Calculations on monoclinic GeSi<sub>2</sub>O<sub>6</sub> (C2, #5) (+1% biaxial strain in the (100) plane) with AM05 (remark: doubtful) yield a hole effective mass (harmonic mean over directions) of 3.663 m_e.
Calculations on rhombohedral GaInO<sub>3</sub> (R-3, #148) (+0.5% biaxial strain in the (0001) plane) with r2SCAN meta-GGA yield a hole effective mass (harmonic mean over directions) of 1.932 m_e, a strain energy of 0.617 meV per atom and a mean biaxial stress (tension positive) of 1.940 GPa.
Calculations on monoclinic titanium orthosilicate (C2, #5) (+2% biaxial strain in the (010) plane) with WC (remark: doubtful) yield a hole effective mass (harmonic mean over directions) of 1.931 m_e.
Calculations on orthorhombic Pb<sub>2</sub>SbNbO<sub>6</sub> (Amm2, #38) (+1.6% biaxial strain in the (001) plane) with DFT (PBE) (remark: doubtful) yield a hole effective mass (harmonic mean over directions) of 0.959 m_e.
With r2SCAN meta-GGA, we obtain for cubic SnAg<sub>2</sub>Br<sub>6</sub> (Fm-3m, #225) (remark: doubtful) a hole effective mass (harmonic mean over directions) of 1.061 m_e.
With DFT (PBEsol), we obtain for orthorhombic ordered In<sub>0.6</sub>Ga<sub>0.4</sub>P<sub>0.8</sub>As<sub>0.2</sub> (Imm2, #44) a hole effective mass (harmonic mean over directions) of 0.119 m_e.
Calculations on rhombohedral Y<sub>2</sub>La<sub>4</sub>O<sub>9</sub> (R3, #146) (+1% biaxial strain in the (0001) plane) with r2SCAN meta-GGA (remark: doubtful) yield a hole effective mass (harmonic mean over directions) of 1.387 m_e.
With r2SCAN meta-GGA, we obtain for tetragonal HfFeLiO<sub>4</sub> (I-4m2, #119) (remark: doubtful) a hole effective mass (harmonic mean over directions) of 7.418 m_e.
Calculations on tetragonal Ti<sub>2</sub>PbBaO<sub>6</sub> (P4mm, #99) with DFT (PBEsol) yield a hole effective mass (harmonic mean over directions) of 1.573 m_e.
With DFT (PBEsol), we obtain for Na2GeS3 (Cmc21) a hole effective mass (harmonic mean over directions) of 1.299 m_e.
Calculations on a sheet of Sb2S3 (+1.6% biaxial strain in its plane) with revPBE+D3(BJ) (remark: doubtful) yield a hole effective mass (harmonic mean over directions) of 0.908 m_e.
With DFT (PBE), we obtain for ZrSi2O6 (C222) (remark: doubtful) a hole effective mass (harmonic mean over directions) of 1.894 m_e.
Calculations on MgCdZn2O4 (Amm2) (+1.5% uniaxial strain along [010], other dimensions held) with r2SCAN+D3(BJ) yield a hole effective mass (harmonic mean over directions) of 0.673 m_e, a strain energy of 1.208 meV per atom and a uniaxial stress σ (positive in tension) of 2.354 GPa.
Calculations on SrPbTi2O6 (P4/mmm) (+1.2% biaxial strain in the (001) plane) with RPBE (remark: doubtful) yield a hole effective mass (harmonic mean over directions) of 1.691 m_e.
Calculations on a nanosheet of silicon phosphide (-1% biaxial strain in its plane) with r2SCAN meta-GGA yield a hole effective mass (harmonic mean over directions) of 0.556 m_e.
Calculations on orthorhombic LuRbSeTe (Pmm2, #25) (on the lattice of CsLuSeTe) with DFT (PBE) (remark: doubtful) yield a hole effective mass (harmonic mean over directions) of 0.909 m_e.
Calculations on tetragonal Ag<sub>4</sub>ScKO<sub>4</sub> (I-4m2, #119) (at 20 GPa) with DFT (PBEsol) (remark: doubtful) yield a hole effective mass (harmonic mean over directions) of 0.373 m_e.
Calculations on monoclinic ordered Mg<sub>0.5</sub>Zn<sub>0.5</sub>O (C2/m, #12) (+3% biaxial strain in the (001) plane) with r2SCAN meta-GGA yield a hole effective mass (harmonic mean over directions) of 1.569 m_e.
With LAK, we obtain for rhombohedral TaBiCd<sub>2</sub>O<sub>6</sub> (R-3, #148) (-3% biaxial strain in the (0001) plane, other dimensions held) (remark: doubtful) a hole effective mass (harmonic mean over directions) of 0.657 m_e.
With DFT (PBE), we obtain for Mg6SSe5 (Cm) a hole effective mass (harmonic mean over directions) of 0.603 m_e.
Calculations on delafossite CuTaN2 (R-3m) (+0.8% biaxial strain in the (10-10) plane) with GLLB-SC yield a hole effective mass (harmonic mean over directions) of 0.439 m_e.
Calculations on Sr2AlNbO6 (P4/mmm) (-2% biaxial strain in the (100) plane) with r2SCAN meta-GGA (remark: doubtful) yield a hole effective mass (harmonic mean over directions) of 1.266 m_e.
When MnGeO3 (orthorhombic, Pbca) is measured, the ordered moment is 4.37 μB (for Mn, 1.1 K, Mn I site). Calculations on rhombohedral manganese metagermanate (R3c, #161) with r2SCAN meta-GGA (remark: not the ground state) yield a hole effective mass (harmonic mean over directions) of 2.699 m_e and a largest atomic spin magnetic moment of 4.531 μ_B.
Calculations on Sc2GaAlS6 (Cm) with DFT-LDA yield a hole effective mass (harmonic mean over directions) of 1.204 m_e.